Calculated properties

r2SCAN on r2SCAN+rVV10 geometries gives a C atom (in a molecule with no bond to the surface; bonded to 3 H and N; one of 6 alike) of intact adsorbed HfCp(NMe2)3 on (101) surface of α-cristobalite SiO$_2$ bearing 2.4 trimethylsiloxy and 2.4 OH groups per square nanometer (adsorbate coverage of 0.61 per nm²) (remark: one of several forms of this termination) a Bader atomic charge q(C) in the electronic ground state of 0.41 e, a net Bader charge of the core-ionized carbon atom, core-hole charge included of -0.73 e, a Bader electrons gained by the adsorbate upon core-hole creation (overestimates the charge transfer) of 0.04 and a spread of initial-state C 1s binding-energy shifts over like sites (maximum minus minimum) of 0.23 eV.
r2SCAN on r2SCAN+rVV10 geometries predicts that a C atom (bonded to 2 C and 2 Co) of intact adsorbed dicobalt hexacarbonyl tert-butylacetylene on clean monoclinic HfO$_2$($\bar{1}$11) surface (adsorbate coverage of 0.76 per nm²) (remark: at best metastable, as a reacted form is lower) has a Bader atomic charge q(C) in the electronic ground state of -0.30 e.